DFT results

| Compound | Case | Method | Remark | Initial-state energy (molecule next to the bond) referenced to the free gas and the bare glass [eV] |
|---|---|---|---|---|
| a-BN with sp² hybridization | reaction B-N + HBr → B-Br + H-N of one molecule with one B-N bond, single typical site: bond length 1.48 Å, B under attack with 3 N neighbors, departing N with 3 B neighbors and angles to the bond of 105° and 108° | r2SCAN on r2SCAN+rVV10 geometries | not checked against measurements; the glass is a bond-switching model | 0.42 |
| F-doped silicon oxide (SiOF) with 7 at.% F (amorphous Si$_{36}$F$_8$O$_{68}$ model) | reaction Si-O + HBr → Si-Br + H-O of one molecule with one Si-O bond, a single 1.63 Å bond, picked for its low product energy, between the attacked Si (bound to 4 O) and the leaving O (bound to 2 Si, bond angle 128°) | r2SCAN on r2SCAN+rVV10 geometries | not checked against measurements; the glass is a bond-switching model | 0.46 |
| amorphous SiOCN containing 11 atomic percent hydrogen (modeled as Si$_{40}$O$_{40}$N$_{18}$C$_{10}$H$_{14}$) | reaction Si-C + HCl → Si-Cl + H-C of one molecule with one Si-C bond, for one representative 1.88 Å Si–C bond, attacked Si coordinated by 2 O and 2 C, leaving C by 2 H and 2 Si, at 106°, 107° and 120° to the breaking bond | r2SCAN+rVV10 | not checked against measurements; the glass is a bond-switching model | -0.47 |
| hydrogenated amorphous silicon carbonitride (SiCN:H) with 21% H (modelled as Si46N32C26H28) | reaction Si-H + H2 → Si-H + H2 of one molecule with one Si-H bond, at one 1.49 Å bond picked as typical, with the attacked Si bonded to 1 H, 1 N and 2 C, and the leaving H to 1 Si | rev-vdW-DF2 on r2SCAN+rVV10 geometries | not checked against measurements; the glass is a bond-switching model; this glass's gap and easiest reactions may be those of defects | 0.17 |